compound, symmetry, system, functional, remark, static k value, measured
rhombohedral zinc tin trioxide, #161, -, GGA-PBE, doubtful, 17.6, -
monoclinic ordered Sc0.8Al0.2N, #12, -, GGA-PBE, -, 53.3, -
hexagonal ordered W0.5Mo0.5S2, #187, "(0001) biaxial strain, ε∥ = +3%, ε⊥ = 0", PBE+D3(BJ), doubtful, 12.5, -
cotunnite hafnium dioxide, -, (010) in-plane biaxial strain of -2%, GGA-PBE, -, 25.2, unstrained HfO2 (phase not stated): static permittivity 24
trigonal CaMg2Sb2, #164, "(10-10) biaxial strain, ε∥ = +2.4%, ε⊥ = 0", GGA-PBEsol, -, 18.4, -
spinel MgGa2O4, Fd-3m, at 1.5 GPa, GGA-PBEsol, -, 9.9, "MgGa2O4 (spinel, Fd-3m) at ambient pressure: static permittivity 9.3 (maximum value among ceramics)"
hexagonal gallium(III) phosphide, #186, pressure: 10 GPa, r²SCAN+D4, -, 10.3, "GaP (zincblende, F-43m) at ambient pressure: static permittivity 11.1 (300 K)"
t-zirconium oxide, -, -, GGA-PBEsol, doubtful, 50.0, "static permittivity 26 (tetragonal, ceramic, 298 K, at 100 kHz)"
trigonal lithium hexafluorohafnate, #162, -, GGA-PBE, -, 9.5, -
theta-aluminium oxide, -, uniaxial strain ε = -2% along [001], GGA-PBEsol, -, 8.7, unstrained Al2O3 (phase not stated): static permittivity 9.9 (at 10 GHz)
InGaO3, P63/mmc, -, GGA-PBE, -, 13.3, -
H4NF phase I, -, (0001) in-plane biaxial strain of +1%, DFT-LDA, -, 3.9, -
hexagonal cadmium(II) sulfide, -, (0001) in-plane biaxial strain of -0.8%, GGA-PBE, doubtful, 9.9, "unstrained CdS (hexagonal, P63mc): static permittivity 8.9 (single crystal)"
tetragonal BaCuTeF, #129, -, GGA-PBEsol, doubtful, 14.2, -
ferroelectric LN, #161, -, GGA-PBEsol, -, 38.3, "static permittivity 28 (single crystal, along polar axis)"
monoclinic HgBe3S4, #6, pressure: 4.5 GPa, GGA-PBEsol, -, 9.6, -